First-principles data

When AgHgPS2O2 (#5) is calculated with HSE, the average distance from the Hg site to its 2 nearest neighbors is 2.383 Å.